Computed values

Formula  Space group  Case  Theory  Result
Ga₂NSb  Pmc2₁, no. 26  at 6 GPa  HSE06 hybrid DFT  computed band gap 0.00 eV
ordered Mg₀.₁₂₅Zn₀.₈₇₅S₀.₇₅Se₀.₂₅  P3m1, no. 156  lattice fixed to that of CdZn₇S₆Se₂  DD-RSH-CAM  computed smallest direct gap 3.369 eV
Ba₂CuAuO₄  C2/m, no. 12  -  CAM-B3LYP  Debye temperature ΘD from the average sound velocity 262.1 K
Ti4C2AsSe  P-6m2  -  DFT (PBEsol)  E_form -1.09 eV atom⁻¹